Calculated properties

Calculations on the (010) surface of Ga5PSb4 (Imm2) (10.6 Å film) with MGGAC yield an electron affinity χ of 4.03 eV. Calculations on pseudolyonsite (Cu3V2O8) with BLYP (remark: not the ground state; doubtful: the moment doesn't fit the electron count, so bands are partly filled on this k-mesh) yield a maximum local spin moment of 0.494 μ_B. With DFT-PBEsol, we obtain for CoNiSi2 (Pmc2_1, #26) an E_form of -0.63 eV per atom. Calculations on a Sr_Ca center in CaO2 (C2/c, #15) (substituted fraction x = 1/18) with r2SCAN+D4 yield a theoretical largest energy gap near the Fermi level of 3.671 eV and a theoretical occupied-unoccupied gap of 3.671 eV. With DFT-r2SCAN, we obtain for a Nb_V center in A15 V3Pt (Pm-3n, #223) (substituted fraction x = 1/24) a substitution energy E_sub of 0.30 eV. Calculations on a Sn_Ge center in CdIn2GeAs4 (I-42m, #121) (substituted fraction x = 1/4) with revPBE0 yield a theoretical largest energy gap near the Fermi level of 0.914 eV and a theoretical occupied-unoccupied gap of 0.914 eV. With DFT-HSE06, we obtain for a Sc_Ta center in Ta2Nb2Mn (I4/mmm, #139) (substituted fraction x = 1/10) (remark: doubtful: it includes the strain energy of another functional's geometry) a substitution energy E_sub of 1.02 eV. Calculations on MgMnIn4S8 (R3m, #160) with DFT-PBEsol yield a unit cell dimension a of 7.605 Å, a c-axis length of 18.35 Å, a mass density of 4.308 g/cm^3, an average nearest-neighbor distance ⟨dNN⟩ of 2.499 Å and a S–neighbour distance averaged over the 4 closest atoms of 2.562 Å. With BEEF-vdW, we obtain for an In3Se2S2(110) slab (C2/m, #12) (7.4 Å slab) (remark: doubtful: it includes the strain energy of another functional's geometry) a γ_surf of 0.43 J/m^2. With DFT-PBEsol, we obtain for Pt3S2Se2Te2 (C2/m, #12) a unit cell dimension a of 12.29 Å, a cell parameter along the b axis of 3.767 Å, a c-axis length of 8.694 Å, a mass density of 8.915 g/cm^3, an average nearest-neighbor distance ⟨dNN⟩ of 2.466 Å and a β (conventional cell) of 100.4 deg. With DFT-r2SCAN, we obtain for NiPtBi2O8 (P2/m, #10) a unit cell dimension a of 4.669 Å, a cell parameter along the b axis of 6.615 Å and a c-axis length of 4.693 Å. With rev-vdW-DF2, we obtain for Ta4Mo3 (R3m, #160) (remark: doubtful: it includes the strain energy of another functional's geometry) an E_form of -0.11 eV per atom. Calculations on In3Ga2AlAs6 (Pm) with DFT-r2SCAN yield a unit cell dimension a of 7.212 Å, a cell parameter along the b axis of 4.164 Å and a c-axis length of 10.22 Å. Calculations on a LaPtPdAl2(100) slab (P4/nmm, #129) (8.7 Å slab) with DFT-PBEsol yield a work function φ of 3.94 eV. With DFT-r2SCAN, we obtain for a V_P^{0} center (site 1 of 5) in Ga3Al3P5Sb (P3m1, #156) (36-atom supercell, referenced to the pure elements) a defect formation energy of 4.48 eV. With PET-OMat-S (machine-learned potential), we obtain for an YbAl2Ge2(0001) slab (P-3m1, #164) (13.5 Å slab) a γ_surf of 0.82 J/m^2.